First-principles data

compound & case & functional & remark & energy of the transition state relative to the gas-phase reactant [eV] \\
\hline
BH3* → BH2* + H* step on ruthenium(0001) carrying 3.1 preadsorbed N,N'-dimethylacetamidinate (Me-amd) ligands per nm² & 1.59 nm² cell, Me-amd: N,N'-dimethylacetamidinate & rev-vdW-DF2 & this method missed its lab check on clean surfaces' barriers; any barrier to entering the layer is left out & -2.46 \\